{"compound": "Ti3GaO", "space_group": "Cmcm", "system": "Nb substituting for Ti (site 2 of 2), 1 in 18", "method": "DFT-PBEsol", "density of states within about 0.4 eV of the Fermi energy [states/eV per atom]": 0.659}
{"compound": "Hf6N2O", "space_group": "P-31m", "method": "r²SCAN+D3(BJ)-ATM+SOC", "density of states within about 0.4 eV of the Fermi energy [states/eV per atom]": 0.591}
{"compound": "A15 V3Al", "system": "Mo_{Al} center, 25% Mo", "method": "DFT (LDA)", "density of states within about 0.4 eV of the Fermi energy [states/eV per atom]": 1.206, "cell spin magnetic moment [μB]": 0.000, "maximum spin magnetic moment on a single atom [μB]": 0.000}
{"compound": "TiIrRhIn", "space_group": "I-4m2", "system": "Sn_{In} center, 1 in 8", "method": "DFT (LDA)", "density of states within about 0.4 eV of the Fermi energy [states/eV per atom]": 0.431}
{"compound": "HfZrZn4", "space_group": "F-43m", "system": "Y_{Hf} center, 1 in 4", "method": "DFT-PBEsol", "density of states within about 0.4 eV of the Fermi energy [states/eV per atom]": 0.933}
{"compound": "Nb2CSSe", "space_group": "P3m1", "system": "N substituting for C, 1 in 7", "method": "HSE06+D3(BJ)", "density of states within about 0.4 eV of the Fermi energy [states/eV per atom]": 0.233}
{"compound": "FeCo3Al2", "space_group": "P4/mmm", "system": "Cu_{Co} center (8-fold site), 1 in 12", "method": "DFT-r2SCAN", "remark": "doubtful: the cells may be in different spin or electronic states, so their differences needn't come from the stated change", "density of states within about 0.4 eV of the Fermi energy [states/eV per atom]": 0.287, "spin polarization ratio near the Fermi energy [%]": 30.72, "cell spin magnetic moment [μB]": 22.11}
{"compound": "Zr2MoGe2", "space_group": "P4/mbm", "system": "Ti_{Zr} center, 1 in 12", "method": "HISS", "density of states within about 0.4 eV of the Fermi energy [states/eV per atom]": 0.243}
{"compound": "Ta3Si5C8", "space_group": "Pm", "system": "neutral V_{Ta} center (site 2 of 3), 32-atom cell", "method": "BEEF-vdW", "density of states within about 0.4 eV of the Fermi energy [states/eV per atom]": 0.205}
{"compound": "Sr3Zn11", "space_group": "C2/m", "method": "DFT-HSE06", "density of states within about 0.4 eV of the Fermi energy [states/eV per atom]": 0.334}
{"compound": "TiTa3W2N6", "space_group": "P3m1", "system": "P_{N} center (site 4 of 6), 16.7% P", "method": "v2-sregTM", "density of states within about 0.4 eV of the Fermi energy [states/eV per atom]": 0.359, "spin polarization ratio near the Fermi energy [%]": -10.04, "cell spin magnetic moment [μB]": 0.527, "maximum spin magnetic moment on a single atom [μB]": 0.340}
{"compound": "Mg2Cu3P", "space_group": "P6_3/mmc", "method": "HISS", "density of states within about 0.4 eV of the Fermi energy [states/eV per atom]": 0.145}
{"compound": "Zn3Al2Sn3N8", "space_group": "Pm", "system": "neutral Al vacancy (site 2 of 2), 32-atom cell", "method": "DFT-HSE06", "density of states within about 0.4 eV of the Fermi energy [states/eV per atom]": 0.176}
{"compound": "ZnAl5S8", "space_group": "I-4m2", "system": "neutral V_{Al} center (4-fold site), 28-atom cell", "method": "r²SCAN+D4", "density of states within about 0.4 eV of the Fermi energy [states/eV per atom]": 0.227}
{"compound": "Si7C", "space_group": "Pm", "system": "Mg_{Si} center (site 2 of 7), 1 in 28", "method": "GFN1-xTB (tight binding)", "density of states within about 0.4 eV of the Fermi energy [states/eV per atom]": 0.189}
{"compound": "Ru5Pt7", "space_group": "Cm", "system": "Ni_{Pt} center (site 1 of 7), 1 in 21", "method": "DFT-r2SCAN", "density of states within about 0.4 eV of the Fermi energy [states/eV per atom]": 1.014}